Computed values

When scandium tantalate (P4̄m2, No. 115) is calculated with GGA-PBE, the lowest zone-center optical phonon frequency (negative if imaginary) is -134.9 cm^-1, the ⟨ε∞⟩ is 6.030, the isotropically averaged refractive index n(λ → ∞) is 2.456 and the optical birefringence (extraordinary minus ordinary) is -0.293.

When Au4In7Sb (Amm2) (at 4 GPa) is calculated with PET-OMAD-S (machine-learned potential), the volume is 22.4 Å3/atom.

When zinc-blende cadmium telluride (F4̄3m, No. 216) (-0.5% [001] uniaxial strain) is calculated with HSE06 hybrid DFT, the calculated band gap is 1.15 eV. Experimentally, unstrained CdTe (F-43m) has a band gap of 1.45 eV (298 K).

We ran SevenNet-l3i5 (machine-learned potential) on ordered EuSe₀.₅Te₀.₅ (R3̄m, No. 166) and found that its G_Hill is 20.82 GPa, its Young's modulus (Voigt–Reuss–Hill average) is 50.25 GPa, its C11 is 55.94 GPa, its C12 is 12.13 GPa, its C13 is 18.76 GPa and its C33 is 45.89 GPa.

We ran PW91 on HfSSe (R3m, No. 160) (remark: doubtful: the gap is so narrow that the bands may be crossed or inverted) and found that its calculated band gap is 0.12 eV.

We ran GGA-PBE on Y3Fe3Bi4 (Fdd2) and found that its net magnetization is 0.00 μB per atom.

When PtIrAgCu (P3m1, No. 156) is calculated with GGA-PBE, the calculated band gap is 0.00 eV.

We ran rev-vdW-DF2 on ordered W₀.₂₅Mo₀.₇₅STe (P3m1, No. 156) (-1.5% [112̄0] uniaxial strain) and found that its energy relative to the unstrained structure is 2.725 meV/atom and its σ_uniaxial (tensile > 0) is -2.611 GPa.